[PBEsol] substitutional Mn at the Σ5(310)[001] symmetric tilt grain boundary in fcc Cu, one Mn atom per 0.20 nm² of boundary, pulled along its normal at 0 K with the lateral lattice held, 40-site bicrystal 3.6 Å across at its narrowest with boundaries 12 Å apart, strain counted from the clean bicrystal's length, tension positive: normal traction at 18% strain = 19.9 GPa, normal traction at 19.5% strain = 20.2 GPa, normal traction at 20.25% strain = 20.3 GPa